DFT results

KRbS4Sc2 (space group P-6m2) by r2SCAN shifted to the HSE06 gap => photon energy hν at the 1 per micron onset of direct absorption 3.71 eV, theoretical optical absorption onset relative to Eg 0.87 eV, photon energy hν at the 10 per micron onset of direct absorption 3.74 eV, absorption coefficient at 589 nm from direct transitions 0.00 per μm, ideal solar cell efficiency η (thickness L = 0.5 μm, direct absorption) 0.4 %
β-TaON (space group P21/c) by r2SCAN shifted to the HSE06 gap => photon energy hν at the 1 per micron onset of direct absorption 3.47 eV, theoretical optical absorption onset relative to Eg 0.32 eV, photon energy hν at the 10 per micron onset of direct absorption 3.83 eV, absorption coefficient at 589 nm from direct transitions 0.00 per μm, ideal solar cell efficiency η (thickness L = 0.5 μm, direct absorption) 1.3 %
F9K3PdZn2 (space group P-3m1) by r2SCAN shifted to the HSE06 gap => photon energy hν at the 1 per micron onset of direct absorption 3.86 eV, theoretical optical absorption onset relative to Eg 0.16 eV, photon energy hν at the 10 per micron onset of direct absorption 4.12 eV, absorption coefficient at 589 nm from direct transitions 0.00 per μm, ideal solar cell efficiency η (thickness L = 0.5 μm, direct absorption) 0.1 %
BaSi2O2N2 (space group Pbcn) by r2SCAN shifted to the HSE06 gap => photon energy hν at the 1 per micron onset of direct absorption 5.82 eV, theoretical optical absorption onset relative to Eg 1.38 eV, photon energy hν at the 10 per micron onset of direct absorption 6.89 eV, absorption coefficient at 589 nm from direct transitions 0.00 per μm, ideal solar cell efficiency η (thickness L = 0.5 μm, direct absorption) 0.0 %
C10H8N6 (space group P21/c) by r2SCAN+rVV10 shifted to the HSE06 gap => photon energy hν at the 1 per micron onset of direct absorption 4.18 eV, theoretical optical absorption onset relative to Eg 0.33 eV, photon energy hν at the 10 per micron onset of direct absorption 4.21 eV, absorption coefficient at 589 nm from direct transitions 0.00 per μm, ideal solar cell efficiency η (thickness L = 0.5 μm, direct absorption) 0.0 %
KO8RhSe2 (space group R-3) by r2SCAN shifted to the HSE06 gap => photon energy hν at the 1 per micron onset of direct absorption 4.03 eV, theoretical optical absorption onset relative to Eg 0.16 eV, photon energy hν at the 10 per micron onset of direct absorption 4.29 eV, absorption coefficient at 589 nm from direct transitions 0.00 per μm, ideal solar cell efficiency η (thickness L = 0.5 μm, direct absorption) 0.0 %
C10H12O8 (space group P-1) by r2SCAN+rVV10 shifted to the HSE06 gap => photon energy hν at the 1 per micron onset of direct absorption 4.66 eV, theoretical optical absorption onset relative to Eg 0.11 eV, photon energy hν at the 10 per micron onset of direct absorption 4.71 eV, absorption coefficient at 589 nm from direct transitions 0.00 per μm, ideal solar cell efficiency η (thickness L = 0.5 μm, direct absorption) 0.0 %
Ca4Cl8Hg (space group C2/m) by r2SCAN+rVV10 shifted to the HSE06 gap => photon energy hν at the 1 per micron onset of direct absorption 4.51 eV, theoretical optical absorption onset relative to Eg 0.01 eV, photon energy hν at the 10 per micron onset of direct absorption 4.56 eV, absorption coefficient at 589 nm from direct transitions 0.00 per μm, ideal solar cell efficiency η (thickness L = 0.5 μm, direct absorption) 0.0 %
Cl10PU (space group P-1) by r2SCAN+rVV10 shifted to the HSE06 gap => photon energy hν at the 1 per micron onset of direct absorption 5.02 eV, theoretical optical absorption onset relative to Eg 1.25 eV, photon energy hν at the 10 per micron onset of direct absorption 5.14 eV, absorption coefficient at 589 nm from direct transitions 0.00 per μm, ideal solar cell efficiency η (thickness L = 0.5 μm, direct absorption) 0.0 %
Sr2FeScO5 (space group Cmc21) by r2SCAN+U shifted to the HSE06 gap => photon energy hν at the 1 per micron onset of direct absorption 4.36 eV, theoretical optical absorption onset relative to Eg 0.16 eV, photon energy hν at the 10 per micron onset of direct absorption 4.70 eV, absorption coefficient at 589 nm from direct transitions 0.00 per μm, ideal solar cell efficiency η (thickness L = 0.5 μm, direct absorption) 0.0 %
Ba2LaO6Ta (space group P21/c) by r2SCAN shifted to the HSE06 gap => photon energy hν at the 1 per micron onset of direct absorption 5.41 eV, theoretical optical absorption onset relative to Eg 0.30 eV, photon energy hν at the 10 per micron onset of direct absorption 5.94 eV, absorption coefficient at 589 nm from direct transitions 0.00 per μm, ideal solar cell efficiency η (thickness L = 0.5 μm, direct absorption) 0.0 %
ClO3SbTi (space group C2/m) by r2SCAN+rVV10 shifted to the HSE06 gap => photon energy hν at the 1 per micron onset of direct absorption 3.03 eV, theoretical optical absorption onset relative to Eg 0.28 eV, photon energy hν at the 10 per micron onset of direct absorption 3.32 eV, absorption coefficient at 589 nm from direct transitions 0.00 per μm, ideal solar cell efficiency η (thickness L = 0.5 μm, direct absorption) 3.8 %